| compound | space group | method | percent change of axes for 1 percent of volume (a) | percent change of axes for 1 percent of volume (c) |
|---|---|---|---|---|
| hexagonal ScRuSi | P-62m | DFT-r2SCAN | 0.28 | 0.45 |